Simulation summary

At the r²SCAN level, BaMg3S4 (space group P63/mmc) shows a calculated VBM–CBM gap of 2.27 eV.
According to PBEsol, Al2BAs3 (space group Imm2) (+1% biaxial strain in the (100) plane) has a longest center-to-vertex distance in the Al coordination polyhedron of 2.482 angstrom and a strain component in the direction normal to (100) of -0.496 %.
At the r²SCAN level, ZrBa6Se5S3 (space group Fmm2, No. 42) shows a static relative permittivity of 13.6.
According to PBEsol, Ir3Mn3Mo3SiGe2 (space group Imm2, No. 44) (remark: doubtful) has an enthalpy of mixing ΔH_mix from the F-43m end members MoMnIrSi and MoMnIrGe of 0.271 meV/atom, a ν_VRH of 0.320, an aggregate compressional wave velocity VP of 5.629 km/s, a transverse sound velocity vt of the polycrystalline aggregate of 2.894 km/s and an elastic Debye temperature θD of 405.6 K.
According to PBEsol, Bi2FeBa3O9 (space group P-3m1, No. 164) (under 6 GPa pressure) has a calculated VBM–CBM gap of 0.00 eV.
According to LDA, PtCu2Ni (space group P4/mmm, No. 123) has an electronic DOS in a window of about ±0.2 eV centered on the Fermi energy of 1.224 states/eV per atom and a mean magnitude of the group velocity on the Fermi surface of 2.775 10⁵ m/s.
At the PET-OMAD-S (machine-learned potential) level, SrPdTe (space group I41md) shows an elastic constant C44 of 17.82 GPa, a ν_VRH of 0.333, an aggregate compressional wave velocity VP of 3.660 km/s, a transverse sound velocity vt of the polycrystalline aggregate of 1.833 km/s and an elastic Debye temperature θD of 205.4 K.
According to PBEsol, PdNb5 (space group Cmmm, No. 65) has a volume of 17.0 A^3/atom.
At the optB88-vdW level, HfAg3NaS4 (space group P-43m, No. 215) shows an E_form of -0.88 eV atom⁻¹.
At the PBEsol level, KC2S2 (space group I4/mmm, No. 139) (remark: without LO-TO splitting) shows a highest Γ-point phonon frequency of 1467 cm^-1.
At the MACE-MPA-0 (machine-learned potential) level, RhCu4 (space group I4/m) shows an elastic constant C44 of 81.93 GPa, a ν_VRH of 0.347, an aggregate compressional wave velocity VP of 4.833 km/s, a transverse sound velocity vt of the polycrystalline aggregate of 2.337 km/s and an elastic Debye temperature θD of 336.8 K.
According to PBEsol, NbVCN (space group R-3m, No. 166) (remark: without LO-TO splitting) has a highest Γ-point phonon frequency of 703 cm^-1.
At the r²SCAN level, Al2S2Se (space group Imm2, No. 44) shows a calculated VBM–CBM gap of 1.66 eV.
According to HSE06, InAuZr (space group F-43m, No. 216) has a calculated smallest direct gap of 0.904 eV.
At the r²SCAN level, Ga2Al3PAs4 (space group Imm2, No. 44) (under 1 GPa pressure) (remark: without LO-TO splitting) shows a highest Γ-point phonon frequency of 431 cm^-1.
At the HSE06 level, MnCdCl2 (space group C2/m) (remark: doubtful: it relaxed to a cell whose proportions differ from the given one's by over 8%) shows a magnetization M of 0.00 μB per atom.
At the PBEsol level, Li2KSbSe3S (space group Cm, No. 8) shows a volume of 25.8 A^3/atom.
At the PET-OMat-S (machine-learned potential) level, In4Cu (space group Pm-3m, No. 221) (remark: without LO-TO splitting) shows a highest Γ-point phonon frequency of 225 cm^-1.
According to PET-MAD-S 1.6 (machine-learned potential), Ga2ZnRu2Mg (space group P-3m1, No. 164) has an elastic constant C44 of 42.23 GPa, a ν_VRH of 0.330, an aggregate compressional wave velocity VP of 5.001 km/s, a transverse sound velocity vt of the polycrystalline aggregate of 2.521 km/s and an elastic Debye temperature θD of 347.6 K.
According to PET-MAD-S 1.6 (machine-learned potential), HfFeIrIn (space group F-43m) (+1.2% biaxial strain in the (110) plane) has a volume of 16.1 A^3/atom.
At the PBEsol level, BiTlO4 (space group Cmmm, No. 65) (remark: doubtful: the cells may differ in a second way, such as a distortion that only some of them made, so their differences needn't come from the stated change) shows an E_form of -0.77 eV atom⁻¹.
According to r2SCAN+SOC, Mo3Ta (space group Immm, No. 71) has a volume of 16.1 A^3/atom.
At the r²SCAN level, CoAu3 (space group P4/mmm) (remark: not the ground state; without LO-TO splitting) shows a highest Γ-point phonon frequency of 208 cm^-1.
According to PBEsol, Cs2ZnSiTe4 (space group I-42m) has a me* of 0.39 mₑ.